First-principles data

compound; space group; system; method; remark; result; expt.
PbZnSe2; Pmn21; -; TASK; -; mean electron mass 0.53 electron masses; -
BaCdCu2Zn; I-4m2, no. 119; -; BEEF-vdW; -; computed band gap 0.00 eV; -
CaPd2Au4; I4/mmm, no. 139; -; r2SCAN+SOC; -; density of states within about 0.2 eV of the Fermi level 0.336 states/eV per atom; -
NbAgCu4; F-43m; -; MS-B86bl; -; volume 13.2 Å³ per atom; -
Sr4P2ClBr; P2/m; -; GAM; -; "lowest optical phonon at the zone centre (negative if imaginary) 58.33 cm⁻¹; mean electronic relative permittivity 4.935; long-wavelength refractive index (mean over directions) 2.221"; -
CuAu2AsTe4; I-42m, no. 121; -; AM05; -; computed band gap 0.00 eV; -
LaZnGa; Ima2, no. 46; -; rev-vdW-DF2; -; density of states within about 0.2 eV of the Fermi level 0.506 states/eV per atom; -
CsRb3K2As2; P3m1, no. 156; -2% uniaxial strain along [0001]; LAK; -; computed smallest direct gap 0.566 eV; -
VWRhPt; Pmmm, no. 47; +3% shear strain between [100] and [001]; HSEsol; -; lowest optical phonon at the zone centre (negative if imaginary) 115.7 cm⁻¹; -
Mg2SnSiAs4; I-4, no. 82; -; HSE06; -; energy of formation -0.40 eV per atom; -
hafnium monosulfide; I41md, no. 109; -3% biaxial strain in the (001) plane; r²SCAN; -; lowest optical phonon at the zone centre (negative if imaginary) 128.7 cm⁻¹; -
Al2BAs3; P3m1, no. 156; -; PBEsol+D3; -; volume 19.6 Å³ per atom; -
BaHCl2; P2/m; -; GGA-PBEsol; -; volume 23.9 Å³ per atom; -
Cu2InGaO4; C2/m, no. 12; -; GGA-PBEsol; doubtful; "mean electronic relative permittivity 5.671; long-wavelength refractive index (mean over directions) 2.381"; -
Rb2LiGaF6; Fm-3m, no. 225; -; r²SCAN; -; static permittivity 9.0; -
PtAgCu6; P4/mmm, no. 123; -; r2SCAN+rVV10; -; volume 12.5 Å³ per atom; -
AlB2-type chromium diboride; -; -; GGA-PBEsol; -; energy of formation -0.37 eV per atom; formation enthalpy = -129.8 kJ/mol (hexagonal)
K2Li2TeSe; Pmc21; -; GGA-PBEsol; -; "mean electronic relative permittivity 4.571; long-wavelength refractive index (mean over directions) 2.138"; -
HfCoV2Ge2; I4mm, no. 107; -; GGA-PBEsol; -; "density of states within about 0.4 eV of the Fermi level 0.906 states/eV per atom; highest zone-centre vibration of the computed cell 317.2 cm⁻¹"; -
BaGa; R-3m, no. 166; +3% uniaxial strain along [11-20], other dimensions held; HISS; -; "energy relative to the unstrained cell 5.805 meV/atom; uniaxial stress, positive in tension 1.661 GPa"; -
K2PbHgCl6; R3, no. 146; -; r²SCAN; -; mean electron mass 0.49 electron masses; -
Ga2PAs; P3m1, no. 156; -1% biaxial strain in the (0001) plane; vdW-DF2; -; "energy relative to the unstrained cell 2.199 meV/atom; mean in-plane stress, positive in tension -1.454 GPa"; -
CsAgHfF6; P312; +6.75% shear strain between [1-100] and [11-20]; GGA-PBEsol; -; computed smallest direct gap 3.317 eV; -
HgZn3S3Se; R3m, no. 160; -; GGA-PBEsol; -; "hole mass (harmonic mean over directions) 0.285 m_e; shear modulus (Hill average) 26.47 GPa; Young's modulus (Hill average) 70.41 GPa; elastic constant C11 107.2 GPa; elastic constant C12 48.63 GPa"; -
Zr2Ag; Immm, no. 71; -; PET-OMat-S (machine-learned potential); -; highest zone-centre vibration of the computed cell 200.8 cm⁻¹; -
AuMg4; I4/mmm, no. 139; -; r²SCAN; -; lowest optical phonon at the zone centre (negative if imaginary) 85.79 cm⁻¹; -
TiW; Cmmm, no. 65; -; r²SCAN; -; "density 12.02 g/cm³; mean distance to the nearest neighbour 2.738 Å; lattice constant a 3.167 Å; lattice constant b 4.525 Å; lattice constant c 4.467 Å; mean distance from the Ti site to its 8 nearest neighbours 2.750 Å"; -
Ag3BiS4; I-42m, no. 121; -; TM; -; energy of formation 0.03 eV per atom; -
Mg4GeSn; R-3m, no. 166; -; r²SCAN; without LO-TO splitting; top optical phonon 275 cm⁻¹; -
Cu2In; Cmcm, no. 63; at 8 GPa; r²SCAN; -; volume 14.0 Å³ per atom; -
GaPSSe3; P1, no. 1; +1% biaxial strain in the (001) plane; r²SCAN; -; "lattice constant a 5.825 Å; lattice constant b 5.920 Å; lattice constant c 6.102 Å; density 3.923 g/cm³; mean distance to the nearest neighbour 2.181 Å; shortest distance from Se to its first shell of neighbours 2.216 Å"; -
PtAl6Si2; P-62m, no. 189; -; rSCAN; -; density of states within about 0.2 eV of the Fermi level 0.253 states/eV per atom; -